DFT results

Compound & Symmetry & Case & Functional & Remark & Result \\
\hline
Mg3V7Si5O20 & C2/m & (100) surface & r2SCAN+U & may be polar & surface energy 2.07 J/m² \\
MnPt2B & #63 & - & r²SCAN & - & formation energy -0.33 eV per atom \\
La2Ge2VN5 & #36 & nonmagnetic calculation & r²SCAN & - & volume 17.1 Å³ per atom \\
Co2MnO5(OH) & #31 & - & HSE06 & - & calculated least direct gap 0.59 eV \\